Calculated properties

TaGaOCl4 (C2, No. 5), ultrathin sheet, 3 layers by r2SCAN+rVV10 → theoretical E_gap 2.03 eV
TiVS3 (P2_1/m, No. 11) by HSE06 → theoretical E_gap 0.00 eV
Ir3PtGa4 (P4/mmm, No. 123), (110) face, 10.3 Å film by HSE06 → theoretical E_gap 0.00 eV
NiCu2Al (R3m, No. 160), (11-20) face, 3.9 Å film by HSE06 → theoretical E_gap 0.00 eV